DFT results

amorphous In-Ga mixed oxide with a molar In-to-Ga ratio of 1:2, In atom (bonded to 5 O; 3.59 Å from the defect) at an O vacancy (charge +2; the missing O was bonded to 2 Ga; nearest metals Ga at 2.2 Å, Ga at 2.7 Å, Ga at 2.9 Å, In at 3.4 Å and In at 3.5 Å) by r²SCAN (remark: such values missed their lab check, which had only other elements; a learned potential made the glass; the sign means little, as η is near 1) -> quadrupole coupling C_Q of ¹¹⁵In 202 MHz, field-gradient asymmetry η 0.90
amorphous In-Ga oxide (In:Ga = 2:1), In atom (bonded to 6 O at 2.06 to 2.42 Å), defect-free, quenched sample 4 by LAK on r2SCAN geometries (remark: such values missed their lab check, which had only other elements; a learned potential made the glass; the sign means little, as η is near 1) -> quadrupole coupling C_Q of ¹¹⁵In 243 MHz
amorphous In-Ga-Zn-O (In:Ga:Zn = 2:3:1), In atom (bonded to 5 O; 3.56 Å from the defect) at interstitial H (charge -1; as H on metal; nearest metals In at 1.8 Å, In at 2.1 Å, Ga at 2.7 Å, Ga at 2.8 Å and In at 3.2 Å) by HSE06 on r2SCAN geometries (remark: such values missed their lab check, which had only other elements; a learned potential made the glass; the structure isn't a minimum in HSE06; usually not the lowest form at this charge; includes a lasting rearrangement of the glass) -> quadrupole coupling C_Q of ¹¹⁵In 218 MHz
amorphous In-Zn mixed oxide with a molar In-to-Zn ratio of 5:1, In atom (bonded to 5 O; 3.52 Å from the defect) at interstitial H (charge +1; as a hydroxyl; nearest metals Zn at 2.4 Å, In at 2.6 Å, Zn at 2.7 Å, In at 2.7 Å and In at 2.8 Å) by r²SCAN (remark: such values missed their lab check, which had only other elements; a learned potential made the glass) -> quadrupole coupling C_Q of ¹¹⁵In -176 MHz, field-gradient asymmetry η 0.43
amorphous In-Ga mixed oxide with a molar In-to-Ga ratio of 1:1, In atom (bonded to 5 O; 3.98 Å from the defect) at an O vacancy with one H 3.2 Å away (charge -1; as H on metal; the missing O was bonded to 3 In and 1 Ga; the metals nearest to the vacant site are Ga at 1.7 Å, In at 1.8 Å, In at 2.5 Å, Ga at 3.6 Å and Ga at 3.7 Å) by HSE06 on r2SCAN geometries (remark: such values missed their lab check, which had only other elements; a learned potential made the glass; metals trap two of the electrons, and in HSE06 such forms are almost never as stable as charge +1) -> quadrupole coupling C_Q of ¹¹⁵In -399 MHz
amorphous In-Ga-Zn-O (In:Ga:Zn = 2:1:3), In atom (bonded to 6 O at 2.08 to 2.33 Å), defect-free, melt-quenched sample 5 by LAK on r2SCAN geometries (remark: such values missed their lab check, which had only other elements; a learned potential made the glass) -> quadrupole coupling C_Q of ¹¹⁵In 110 MHz
amorphous In-Ga-Zn oxide (In:Ga:Zn = 10:1:1), In atom (bonded to 6 O; 3.80 Å from the defect) at an O vacancy holding one H (charge +1; as H on metal; the missing O was bonded to 4 In; nearest metals In at 2.1 Å, In at 2.1 Å, In at 2.5 Å, In at 2.9 Å and Zn at 3.7 Å) by r²SCAN (remark: such values missed their lab check, which had only other elements; a learned potential made the glass) -> quadrupole coupling C_Q of ¹¹⁵In 239 MHz, field-gradient asymmetry η 0.50
amorphous form of In₂O₃, In atom (bonded to 5 O; to 6 O without the defect; 2.62 Å from the defect) at an O vacancy holding one H (charge +1; as H on metal; the missing O was bonded to 4 In; nearest metals In at 2.0 Å, In at 2.4 Å, In at 2.5 Å, In at 2.6 Å and In at 3.4 Å) by r²SCAN (remark: such values missed their lab check, which had only other elements; a learned potential made the glass) -> quadrupole coupling C_Q of ¹¹⁵In 165 MHz, field-gradient asymmetry η 0.64
amorphous In-Ga-Zn-O (In:Ga:Zn = 3:2:1), In atom (bonded to 5 O; 3.96 Å from the defect) at an O vacancy holding one H (charge -1; as H on metal; the missing O was bonded to 1 In, 1 Ga and 1 Zn; nearest metals Zn at 1.9 Å, Ga at 1.9 Å, In at 2.2 Å, Ga at 3.2 Å and In at 3.7 Å) by r²SCAN (remark: such values missed their lab check, which had only other elements; a learned potential made the glass; metals trap two of the electrons, and in HSE06 such forms are almost never as stable as charge +1) -> quadrupole coupling C_Q of ¹¹⁵In -288 MHz, field-gradient asymmetry η 0.39
amorphous In-Ga-Zn-O (In:Ga:Zn = 1:4:1), In atom (bonded to 6 O; 3.93 Å from the defect) at an O vacancy holding one H (charge -1; as H on metal; the missing O was bonded to 2 Ga and 1 Zn; nearest metals Ga at 1.5 Å, Ga at 1.5 Å, Zn at 2.1 Å, Zn at 3.5 Å and Zn at 3.6 Å) by HSE06 on r2SCAN geometries (remark: such values missed their lab check, which had only other elements; a learned potential made the glass; metals trap two of the electrons, and in HSE06 such forms are almost never as stable as charge +1; the sign means little, as η is near 1) -> quadrupole coupling C_Q of ¹¹⁵In -203 MHz
amorphous In-Ga-Zn-O (In:Ga:Zn = 3:1:1), In atom (neighbours O at 2.11, 2.14, 2.16, 2.21, 2.28 and 2.44 Å; nearest metal Ga at 3.15 Å; 3.12 Å from the defect) at interstitial H (charge +1; as a hydroxyl; nearest metals Zn at 2.2 Å, In at 2.4 Å, In at 2.6 Å, Ga at 2.6 Å and In at 2.9 Å) by r²SCAN (remark: such values missed their lab check, which had only other elements; a learned potential made the glass) -> quadrupole coupling C_Q of ¹¹⁵In -219 MHz, field-gradient asymmetry η 0.58
amorphous In-Zn mixed oxide with a molar In-to-Zn ratio of 2:1, In atom (neighbours O at 2.14, 2.14, 2.15, 2.20, 2.29 and 2.31 Å; nearest metal Zn at 2.98 Å; 2.65 Å from the defect) at interstitial H (charge +1; as a hydroxyl; nearest metals Zn at 2.4 Å, In at 2.5 Å, In at 2.6 Å, In at 2.7 Å and Zn at 2.8 Å) by HSE06 on r2SCAN geometries (remark: such values missed their lab check, which had only other elements; a learned potential made the glass) -> quadrupole coupling C_Q of ¹¹⁵In -179 MHz, field-gradient asymmetry η 0.63